Off-center Cl on Ti's site in Al3Ti (I4/mmm) (D022 structure) was studied in RPBE (remark: not checked against measurements), where its defect formation energy relative to the lowest-energy Cl site at the Al-rich limit where a native defect becomes spontaneous equals 0.00 eV, its defect formation energy relative to the lowest-energy Cl site at the Ti-rich limit where a native defect becomes spontaneous equals 1.86 eV and its defect formation energy relative to the lowest-energy Cl site, with chemical potentials halfway between their extremes equals 0.66 eV. the gas-phase dissociative ionization e⁻ + Mo(vinyl)F5 → MoF5 + C2H3⁺ + 2 e⁻ was studied in PBE0-D3(BJ)//ωB97X-D3(BJ) (remark: not checked against measurements), where its 0 K thermochemical limit for the reaction equals 10.05 eV. Within ωB97X-D3(BJ), gaseous AlH(NEtMe2) (name: (ethyldimethylamine)hydridoaluminium) is found to have a vibrational zero-point energy of 4.301 eV. interstitial F at the (103)[010] symmetric tilt grain boundary in C11b MoSi₂ (one impurity atom per 0.99 nm²) was studied in RPBE (remark: not checked against measurements), where its Rice-Wang change in cleavage work per impurity atom (negative when embrittling), impurity at its minimum-energy site on either cleaved surface equals -4.74 eV. W on the Ti site at the (113) twin boundary in C54 TiSi₂ (0.72 nm² of boundary area per solute atom, cell axes in order of increasing length a, b, c) was studied in RPBE (remark: not checked against measurements), where its minimum segregation energy over all sites, relative to a substitutional site in bulk TiSi₂ (negative if bound) equals 0.01 eV. A nearest-neighbor V_Zn–Cu_Zn pair in ZnO (charge -2, spin 1/2, about Cs symmetry, nucleus: O with 3 Zn at 1.95 to 1.96 Å and 1 Cu at 2.08 Å, 2.08 Å from the atom with the most spin, mean of 2 alike) was studied in DD-PBE0 on HSE06 geometries, where its isotropic ¹⁷O HFCC equals -23.5 MHz, its anisotropic ¹⁷O hyperfine coupling constant b (A∥ = a + 2b) equals -7.46 MHz, its nuclear quadrupole coupling constant of ¹⁷O equals 0.74 MHz and its net spin within the atom's Voronoi cell equals 0.038 electrons. The etch step *Ga + *OH + HCl(g) + H2O(g) → *Ga-Cl + H2O(g) + H2O(g) (HCl turning OH into H2O, with H2O as the proton's relay, with its Cl going to Ga) on amorphous InGaZnO4 with 6.9 OH per nm² (1.16 nm² cell) was studied in r²SCAN+rVV10 (remark: one patch of a glass that a learned potential made; the surface is metastable, as it has a lower form), where its Ga-Cl distance in the product between the atoms that were meant to bond equals 3.87 Å. a free-standing (100) film of 6 cation layers cut from polar orthorhombic (Pca21) HfO2 (polar axis c, with 1 × (3 O replaced by 2 N) on each face per 25 Å² cell) was studied in r²SCAN+rVV10 (remark: not checked against measurements), where its mean bond length of N bound to 4 cations (inside the film) equals 2.03 Å and its mean Bader charge of N bound to 4 cations (inside the film) equals -1.60 e.